Simulation summary

## VCl2·2H2O (space group No. 4)
r2SCAN+rVV10 results
magnetization M: 0.00 μB/atom

## WFeCo2H (space group No. 123)
r2SCAN meta-GGA results
magnetization M: 0.24 μB/atom

## BaSn2 (space group No. 186)
HSE06 hybrid DFT results
calculated minimum direct energy gap: 0.35 eV

## KTl2CrCl6 (space group No. 148)
r2SCAN meta-GGA results
E_f: -1.55 eV atom⁻¹

## CsHgI2Br (space group No. 55)
r2SCAN+rVV10 results
E_f: -0.99 eV atom⁻¹

## HfGeTe3 (space group No. 12)
r2SCAN+rVV10 results
E_f: -0.50 eV atom⁻¹

## Ti5Ni4 (space group No. 193)
r2SCAN meta-GGA results
mean atomic volume: 13.9 Å^3/atom

## CaCuO2 (space group No. 123)
r2SCAN+rVV10 results
density: 4.90 g/cm³
cohesive energy per atom: 5.07 eV atom⁻¹

## Ta4V2Ni3Si3 (space group No. 6)
r2SCAN meta-GGA results
density: 11.08 g/cm³
cohesive energy per atom: 6.27 eV atom⁻¹

## Li3BaCuSe3 (space group Pmma)
r2SCAN+rVV10 results
E_f: -1.40 eV atom⁻¹

## La3Ni4Ge4 (space group Immm)
PBEsol+DMFT at 600 K with a fixed double counting results
minimum of the magnetic-ion character at the VBM and at the CBM (DMFT, 0 if gapless or if the gap is set by a wide band): 0.0 %

## B4 MgO
r2SCAN meta-GGA results
calculated minimum direct energy gap: 4.22 eV
measured: MgO (Fm-3m): band gap = 7.8 eV (direct)

## Nb5GaSn2 (space group I4/mcm)
DFT (PBE) results
density: 8.63 g/cm³
decomposition energy (negative if stable): -21 meV atom⁻¹
cohesive energy per atom: 5.73 eV atom⁻¹
N(EF): 0.62 per eV per atom

## U2O3Cl4 (space group No. 12)
r2SCAN+rVV10 results
mean atomic volume: 22.4 Å^3/atom

## Y2ZrO5 (space group No. 11)
r2SCAN meta-GGA results
density: 5.25 g/cm³
cohesive energy per atom: 7.34 eV atom⁻¹

## C15 TiBe2
r2SCAN meta-GGA results
E_f: -0.25 eV atom⁻¹

## ZnMoCl4 (space group No. 15)
r2SCAN+U+rVV10 results
mean atomic volume: 25.0 Å^3/atom

## CaTi2O5 (space group C2/m)
r2SCAN meta-GGA results
E_f: -3.25 eV atom⁻¹

## CoI2 (space group Pmc21)
r2SCAN+rVV10 results
E_f: -0.25 eV atom⁻¹
measured: CoI2 (P-3m1): formation enthalpy = -88.7 kJ/mol (298 K)

## Y2Ni15Ag2 (space group No. 166)
r2SCAN meta-GGA results
density: 8.65 g/cm³
decomposition energy (negative if stable): 79 meV atom⁻¹
cohesive energy per atom: 4.51 eV atom⁻¹
N(EF): 1.02 per eV per atom

## Na6O(SeO4)2 (space group No. 225)
r2SCAN meta-GGA results
mean atomic volume: 14.2 Å^3/atom

## CaB4O7 (space group No. 31)
an optimally tuned hybrid results
calculated VBM–CBM gap: 10.52 eV

## Fe2O(PO4) (space group No. 109), transition: Néel
r2SCAN fit to orders, mean field results
mean-field Néel temperature T_N from energy mapping: 970 K

## zircon ThGeO4
r2SCAN meta-GGA results
K0: 168 GPa
measured: bulk modulus = 186 GPa (zircon)